Computed values

| crystal | case | functional | remark | result |
|---|---|---|---|---|
| oxygen vacancy complexed with NH in the vicinity of the SiO2/InGaZnO4 interface (both amorphous, model 2) | 2.3 Å into the a-InGaZnO4 from interface 1 | HISS | one site in one model; a metastable level in HSE06; the glass itself may hold the carrier; the passivant doesn't stay bonded at the defect; includes a wider rearrangement of the stack; the same calculation in HSE06 missed its lab check | Fermi level above the amorphous InGaZnO4 VBM at which charge states +2 and +1 have equal formation energy 2.64 eV |
| interstitial O near the interface of amorphous Al2O3 on amorphous InGaZnO4 | 5.3 Å into the amorphous InGaZnO4 from interface 2, bonded to 1 Ga + 1 O + 1 Zn at charge +2, bonded to 1 Ga + 2 In at charge -2 | HISS | one site in one model; a metastable level in HSE06; the glass itself may hold the carrier; the same calculation in HSE06 missed its lab check | Fermi level above the amorphous InGaZnO4 VBM at which charge states 0 and -1 have equal formation energy 2.81 eV |